First-principles data

PbFCl-type CaHCl (space group P4/nmm) / r²SCAN+rVV10 / magnetic moment per atom: 0.00 Bohr magnetons per atom
LuSc2Ru (space group I-42m) / r2SCAN meta-GGA (remark: the magnetic order is undecided) / magnetic moment per atom: 0.10 Bohr magnetons per atom